tetragonal YZrCo2 (P4/mmm) was studied in PET-OMat-S (machine-learned potential), where its E_f equals -0.25 eV/atom.
Within PBEsol, tetragonal TaMo3 (P4/mmm) is found to have a DOS near EF (about ±0.4 eV) of 0.512 states/eV per atom.